First-principles data

compound	space group	case	theory	remark	result
layered perovskite La2Ti2O7	P2_1, monoclinic	(10-1) surface plane, outermost layer O, subsurface O, from the bulk band edges	HSE06 hybrid DFT	-	ionization potential 6.81 eV
rhombohedral Si5O(PO4)6	R-3, rhombohedral	O interstitial (O(i)), at the chemical potential limit most favorable to the defect	r2SCAN with HSE06 band edges	further charges may be stable	formation energy with Fermi level at valence band top (charge 0) 3.70 eV; formation energy with Fermi level at valence band top (charge -1) 6.55 eV; formation energy with Fermi level at valence band top (charge -2) 10.86 eV
rhombohedral ordered Mg0.5Cd0.5O	R3m, rhombohedral	In dopant on a Cd site (InCd)	DD-RSH-CAM	-	transition level above valence band (+1/0) 3.40 eV; transition level below conduction band (+1/0) 0.06 eV
AuI	P42/ncm	(100) surface, ending in half a plane of Au over I, from the bulk band edges	HSE06 hybrid DFT	-	electron affinity 3.55 eV